{"compound": "a-Al2O3 on a-InGa3Zn2O8", "system": "O atom (bonded to 3 Al at 1.77 to 1.87 Å; 2.4 Å from the defect's centre; 5.3 Å into the amorphous Al2O3 from the interface) at an O vacancy (charge 0; 5.2 Å into the amorphous Al2O3 from the interface) in a stack", "method": "PBEsol ΔSCF on HSE06 geometries", "remark": "atoms' shifts narrowly missed their lab check; one small model of the interface", "core-level O 1s binding-energy shift (relative to the same atom without the defect) [eV]": -0.02, "initial-state part of the O 1s shift (relative to the same atom without the defect) [eV]": 0.35, "final-state (screening) part of the O 1s shift (relative to the same atom without the defect) [eV]": -0.37}
{"compound": "diamond cubic silicon", "system": "substitutional tantalum impurity, Ta relaxes away from the ideal site, net defect charge +1, phonon scattering by carriers not included", "method": "PBEsol (partly with r2SCAN force constants) + T-matrix and Boltzmann transport", "remark": "the same calculation in r2SCAN missed its lab check on dopants that give free carriers; rough, as it's largely extrapolated to long waves; from a small supercell, whose images affect the defect strongly", "lattice thermal conductivity at 300 K (1e21 defects/cm³) [W/(m K)]": 12.4}
{"compound": "amorphous 2:1:1 indium-gallium-zinc oxide", "system": "O atom (bonded to 4 In; 2.63 Å from the defect) at an O vacancy holding one H (charge +1; as H on metal; the missing O was bonded to 3 In and 1 Zn; nearest metals In at 1.9 Å, In at 2.2 Å, In at 2.3 Å, Ga at 3.5 Å and Zn at 3.5 Å)", "method": "r²SCAN", "remark": "such values missed their lab check; a learned potential made the glass; includes a lasting rearrangement of the glass", "quadrupole coupling C_Q of ¹⁷O [MHz]": 3.95, "field-gradient asymmetry η": 0.70}
{"compound": "bilayer of α-In2Se3-type Ga2S3 (fourfold side down) on α-In2Se3-type Ga2S3 (fourfold side up) sliding from AcBbA BcCaB to AcBbA CaAbC stacking", "system": "stacking listed bottom to top, anions in uppercase", "method": "r2SCAN+rVV10", "remark": "not checked against measurements; the shear stress is rough", "peak interlayer shear stress [MPa]": 302}
{"compound": "amorphous 2:2:1 indium-gallium-zinc oxide", "system": "O atom (bonded to 1 In, 2 Ga and 1 Zn; to 1 In and 2 Ga without the defect; 3.47 Å from the defect) at interstitial H (charge +1; as a hydroxyl; nearest metals Ga at 2.4 Å, In at 2.5 Å, Ga at 2.5 Å, Zn at 2.6 Å and Ga at 2.9 Å)", "method": "LAK on r2SCAN geometries", "remark": "such values missed their lab check; a learned potential made the glass", "quadrupole coupling C_Q of ¹⁷O [MHz]": -3.70}
{"compound": "single Cu adatom at a close-packed step on Cu(100) with 50% Ru in the edge row, at every other site", "method": "transition-state theory on PBEsol", "remark": "the same calculation in r2SCAN+rVV10 missed its lab check on barriers; the added element's arrangement is assumed", "rate per path of descending the step by a hop (25 °C) [s⁻¹]": 0.46, "rate per path of descending the step by a hop (100 °C) [s⁻¹]": 180, "rate per path of descending the step by a hop (250 °C) [s⁻¹]": 160000, "rate per path of descending the step by a hop (400 °C) [s⁻¹]": 7.1e+06}
{"compound": "the gas-phase reaction SbH2(OSiMe3) → SbH + SiMe3(OH)", "method": "CCSD(T)//PBE0-D3(BJ)", "remark": "not checked against measurements; the products need a change of spin", "activation enthalpy at 298 K (one step) [kJ/mol]": 200.4}
{"compound": "surface reaction SiHCl2_ads → SiCl2_ads + H_ads on single-crystal Rh(111)", "method": "harmonic transition-state theory on rev-vdW-DF2", "remark": "this method missed its lab check on barriers; the saddle is mainly another motion than the bond's breaking", "log10 of the forward rate constant in s⁻¹ (200 °C)": 11.0, "log10 of the forward rate constant in s⁻¹ (300 °C)": 11.3, "log10 of the forward rate constant in s⁻¹ (400 °C)": 11.5, "log10 of the backward rate constant in s⁻¹ (300 °C, per site at unit coverages)": 4.1}
{"compound": "bilayer of WSSe (S-W-Se from the bottom) on MoSSe (S-Mo-Se from the bottom) sliding from AbA BcB to AbA CaC stacking", "system": "bottom-up stacking notation, uppercase anions, strained into a commensurate 1×1 cell", "method": "optB86b-vdW", "remark": "not checked against measurements; sensitive to the choice of valence shells", "interlayer binding energy (in AbA BcB stacking) [meV/Å²]": 25.13, "sliding barrier (out of AbA BcB stacking) [meV per unit cell]": 18.46, "sliding barrier per area (out of AbA BcB stacking) [meV/Å²]": 2.045, "sliding barrier (out of AbA CaC stacking) [meV per unit cell]": 12.33, "peak interlayer shear stress (out of AbA BcB stacking) [MPa]": 531}
{"compound": "4H-SiC", "space_group": "P63mc", "system": "interstitial P, 4H polytype, charge +1, no free-carrier scattering, 1e20 defects/cm³, averaged over directions", "method": "PBEsol (partly with r2SCAN force constants) + T-matrix and Boltzmann transport", "remark": "the same calculation in r2SCAN missed its lab check on dopants that give free carriers; the defect's scattering is probably a little low; from a small supercell, whose images affect the defect strongly", "lattice thermal conductivity at 200 K [W/(m K)]": 234, "lattice thermal conductivity at 400 K [W/(m K)]": 109, "lattice thermal conductivity at 600 K [W/(m K)]": 76.9}
{"compound": "solute ZrF3-OZr(OH)3 in liquid H2O", "system": "unreacted, with the bond to be attacked shown as a dash", "method": "B3LYP-D4/C-PCM", "Zr-O distance (bond to the leaving group) [Å]": 1.915}
{"compound": "cubic AuIn2", "space_group": "No. 225", "system": "DFT-r2SCAN optimised crystal structure", "method": "LAK + Boltzmann transport with a constant relaxation time", "remark": "the same calculation in r2SCAN missed its lab check on Hall coefficients for a constant mean free path", "ordinary weak-field Hall coefficient at 295 K (negative if electron-like) [×10⁻¹⁰ m³/C]": 1.95}
{"compound": "a-Si3N4 slab terminated by NH2 (4.3 nm⁻²) and NH (4.3 nm⁻²)", "system": "reaction MoOF4 → MoOF3* + F* (opening one of the surface's Si-N bonds), supercell area of 1.16 nm²", "method": "optB88-vdW//r2SCAN+rVV10", "remark": "r2SCAN+rVV10 missed its lab check on barriers; its edge-sharing tetrahedra may be unusually reactive; one patch of a glass that a learned potential made; the slab has a lower form", "transition-state energy (relative to the separated reactants) [eV]": -0.82}
{"compound": "AlH(CH2CHCH2)* → Al(CH2CHCH2)* + H* on Al/Rh-terminated RhAl(110)", "method": "r2SCAN+rVV10//rev-vdW-DF2", "remark": "this method puts whole depositions too far uphill", "reaction energy (each species adsorbed separately) [eV]": -0.05}
{"compound": "fcc-Al(100) with post-deposition-annealed O, 15.7 atoms/nm² placed at random", "system": "average of 2 samples, 128 Å² surface supercell", "method": "r²SCAN", "remark": "not checked against measurements", "fraction of reflected electrons that keep their in-plane wavevector": 0.51, "fraction of electrons reflected into another band": 0.09}
{"compound": "a-InGaZnO4", "system": "O atom (bonded to 4 Zn; 2.56 Å from the defect) at an O vacancy (charge +2; the missing O was bonded to 1 In, 1 Ga and 2 Zn; nearest metals Zn at 1.9 Å, Ga at 2.1 Å, Zn at 2.5 Å, In at 3.0 Å and Ga at 3.1 Å)", "method": "HSE06 on r2SCAN geometries", "remark": "such values missed their lab check; a learned potential made the glass; the sign means little, as η is near 1", "quadrupole coupling C_Q of ¹⁷O [MHz]": -2.13}
{"compound": "gaseous SeCl4", "system": "name: selenium tetrachloride", "method": "ωB97X-D3(BJ)", "shortest Se-Cl distance (center to ligand) [Å]": 2.122, "longest Se-Cl distance (center to ligand) [Å]": 2.303, "smallest Cl-Se-Cl angle [degrees]": 90, "largest Cl-Se-Cl angle [degrees]": 180}
{"compound": "intermediate of the gas-phase ligand exchange Pt(acac)2 + SiH2Cl2 → Pt(acac)Cl + SiH2ClOC(CH3)(CHC(CH3)(O))", "system": "singlet, with both the old and the new bonds; acac: acetylacetonate", "method": "ωB97X-D3(BJ)", "entropy at 298 K and 1 bar relative to the separated reactants [J/(mol K)]": -173.1, "total Hirshfeld charge on the first reactant's atoms [e]": 0.29}
{"compound": "scandium-doped wurtzite AlN (16.7% of cation sites)", "system": "(0001) monodomain film, in-plane biaxial strain +2%, a single quasi-random Al40Sc8N48 configuration", "method": "r2SCAN+rVV10", "remark": "not checked against measurements", "piezoelectric constant e33 [C/m²]": 2.57, "piezoelectric constant e31 [C/m²]": -0.61, "piezoelectric constant e15 [C/m²]": -0.15, "piezoelectric constant e31,f of a clamped film [C/m²]": -1.95}
{"compound": "C-type scandium oxide", "system": "silicon interstitial defect", "method": "r2SCAN with HSE06 band edges", "remark": "a lower state may be missing; an unsure finite-size correction; the host's gap may be too narrow", "transition level above valence band (+4/+2) [eV]": 3.52, "transition level below conduction band (+4/+2) [eV]": 2.17}
{"compound": "addition of H2O to [GeF2(OH)3]⁻ with loss of H⁺ to form [GeF2(OH)4]²⁻ in aqueous media", "method": "PBE0-D3(BJ)/SMD//B3LYP-D4 with no outer waters and a literature proton hydration energy", "remark": "the same calculation in ωB97M-V/SMD missed its lab check; the method's mean absolute error on like measurements is 4.1 log units", "pKa at 25 °C": 20.4}
{"compound": "the gas-phase dissociative ionization e⁻ + NMe2Pr → CH2NMe2 + C2H5⁺ + 2 e⁻", "system": "parent molecule: N,N-dimethylpropylamine", "method": "CCSD(T)//ωB97X-D3(BJ)", "thermochemical threshold energy at 0 K [eV]": 11.49}
{"compound": "amorphous 3:1:1 indium-gallium-zinc oxide", "system": "O atom (bonded to 2 In, 1 Ga and 1 Zn; 3.67 Å from the defect) at interstitial H (charge -1; as a hydroxyl; nearest metals In at 2.5 Å, Zn at 2.7 Å, In at 2.7 Å, In at 2.8 Å and Zn at 3.1 Å)", "method": "LAK on r2SCAN geometries", "remark": "such values missed their lab check; a learned potential made the glass; it may ionize in a larger cell; metals trap two of the electrons, and in HSE06 such forms are almost never as stable as charge +1", "quadrupole coupling C_Q of ¹⁷O [MHz]": 1.88}
{"compound": "amorphous HfO2 bearing 6.7 OH groups per square nanometer", "system": "surface Hf atom (bonded to 7 O, and to F of the adsorbate; 3.7 Å below the adsorbate-free surface's top heavy atom) beside intact adsorbed ClF3, θ = 0.84 nm⁻²", "method": "PBEsol ΔSCF on r2SCAN+rVV10 geometries", "remark": "its lab check passed, but had no case like this; one small patch, and a learned potential made the glass; at best metastable, as a reacted form is lower; less sure for a transition metal in a compound", "core-level Hf 4f7/2 binding-energy shift (relative to the substrate's own line) [eV]": 0.53}
{"compound": "gas-phase reaction MoCl4 + NH3 → MoCl3(NH2) + HCl", "method": "transition-state theory on PBE0-D3(BJ)", "remark": "not checked against measurements; the barrier from the reactants' complex may be much higher", "log10 of the rate per molecule in s⁻¹ under 100 Pa of the co-reactant (200 °C)": -2.2, "log10 of the rate per molecule in s⁻¹ under 100 Pa of the co-reactant (300 °C)": -1.2, "log10 of the rate per molecule in s⁻¹ under 100 Pa of the co-reactant (400 °C)": -0.4}
{"compound": "W(110) (clean surface)", "system": "MoF6 adsorbed on a full inhibitor layer of bis(dimethylamino)dimethylsilane (bound by SiMe2(NMe2)2 → SiC4H12N* + C2H6N*; 1.3 per nm²), supercell area of 1.48 nm²", "method": "r2SCAN+rVV10", "remark": "not checked against measurements", "molecular adsorption energy (negative if bound) [eV]": -3.20}
{"compound": "gas-phase reaction InCl2(NHMe) → InCl2 + NHMe", "method": "CCSD(T)//PBE0-D3(BJ)", "remark": "not checked against measurements", "bond dissociation enthalpy at 298 K [kJ/mol]": 260.2}
{"compound": "gas-phase dissociative ionization e⁻ + Hf(NH2)(NMe2)2 → Hf(NH2)(NMe2) + NMe2⁺ + 2 e⁻", "method": "PBE0-D3(BJ)//ωB97X-D3(BJ)", "remark": "not checked against measurements; a ground state's spin is unsure; the ion is taken intact, though it has a lower isomer", "thermochemical threshold energy at 0 K [eV]": 12.50}
{"compound": "antipolar orthorhombic (Pbca) HfO2 with Y on 12.5% of the cation sites, Si on 6.25% of the cation sites and compensating vacancies on 3.12% of the O sites", "system": "stress-free, one quasi-random Hf26Y4Si2O62 cell", "method": "r2SCAN+rVV10", "effective coordination number of Y": 6.7, "mean bond length of Y [Å]": 2.278, "effective coordination number of Hf": 6.4, "mean bond length of Hf [Å]": 2.117, "effective coordination number of Si": 4.9, "mean bond length of Si [Å]": 1.733}
{"compound": "the reaction (Cp)* + O* → cyclo[CCHCHCHCH]* + OH* on Ni(111)", "method": "harmonic transition-state theory on optB88-vdW//rev-vdW-DF2", "remark": "the same calculation in rev-vdW-DF2 missed its lab check on barriers", "log10 of the forward rate constant in s⁻¹ (200 °C, per site at unit coverages)": -2.4, "log10 of the forward rate constant in s⁻¹ (300 °C, per site at unit coverages)": 0.3, "log10 of the forward rate constant in s⁻¹ (400 °C, per site at unit coverages)": 2.2, "log10 of the backward rate constant in s⁻¹ (300 °C, per site at unit coverages)": 7.8}
{"compound": "aqueous conversion of [NbO(NH2OH)(OH)3(H2O)] (distorted octahedral, singlet, ligand bound by 1 O on N, protonated at amine N) to [NbO(NH2O)(OH)2] (trigonal bipyramidal, singlet, ligand bound by 1 O on N and 1 amine N)", "system": "balanced by liquid water; ligand, in any protonation state: hydroxylamine", "method": "LC-ωPBE-D3(BJ)/SMD//B3LYP-D4 with no outer waters", "remark": "not checked against measurements", "standard Gibbs energy change at 25 °C [kJ/mol]": -13.3}
{"compound": "Zn/Nb co-substituted wurtzite GaN with cation-site fractions of 33.3% Zn and 16.7% Nb", "system": "zero external stress, random alloy modelled by one Ga24Zn16Nb8N48 SQS", "method": "HSE06", "remark": "not checked against measurements", "electromechanical coupling kt² [%]": 4.2}